Computed values

MgCuAl4 in C2/m / PBEsol / electronic density of states near the Fermi level (within about 0.2 eV): 0.363 states/eV per atom
Mn2Mg2SiGe in Imma / LDA (remark: not the ground state) / electronic density of states near the Fermi level (within about 0.4 eV): 0.660 states/eV per atom / electron spin polarization in an energy window around E_F: -11.74 % / highest spin magnetic moment among all atomic sites: 2.744 μB
HfZrCo2As2 in P-4m2 / PBEsol / theoretical minimum vertical band gap: 1.486 eV
PbSr3Se4 in P4/mmm / PBEsol (remark: doubtful) / static relative permittivity: 38
Li4Mg2Cd2Bi3Sb in Fmm2 / r²SCAN / volume per atom: 26 Å^3/atom
stannite InMn2CuSe4 / HSE06 / theoretical band-gap energy: 1.9 eV
Zn3Ca2SrBa6 in Cmm2 / PBEsol (remark: doubtful: it relaxed to a cell whose proportions differ from the given one's by over 8%) / formation energy per atom: -0.1 eV/atom
ZnSn2 in Fm-3m / HSE06 / formation energy per atom: 0.1 eV/atom